DFT results

ScTi9N10 in P-1, #2 by r²SCAN => G 198 GPa, elastic modulus (E) 482 GPa
SrBe2N2 in I4/mcm, #140 by r²SCAN => G 75 GPa, elastic modulus (E) 184 GPa
calcium pyroniobate in P-1, #2 by r²SCAN => G 29 GPa, elastic modulus (E) 76 GPa
Zr5Sn4 in P63/mcm by r2SCAN+rVV10 => G 71 GPa, elastic modulus (E) 177 GPa
Hg5Te4S in P3m1, #156 by r2SCAN+rVV10 => G 11 GPa, elastic modulus (E) 30 GPa
Mn2FeTaO6 in R3, #146 by r2SCAN+U => G 64 GPa, elastic modulus (E) 171 GPa
GaAl3O6 in R-3, #148 by r²SCAN => G 145 GPa, elastic modulus (E) 366 GPa
TbPdSb2 in P4/nmm by r²SCAN => G 31 GPa, elastic modulus (E) 81 GPa
MgCd4Te5 in I-4, #82 by r2SCAN+rVV10 => G 13 GPa, elastic modulus (E) 36 GPa
LiPu4Ir3 in Im-3m, #229 by r²SCAN => G 31 GPa, elastic modulus (E) 86 GPa
Bi4O5I2 in P21/c, #14 by r2SCAN+rVV10 => G 16 GPa, elastic modulus (E) 42 GPa
SmScSi in I4/mmm by r²SCAN => G 51 GPa, elastic modulus (E) 125 GPa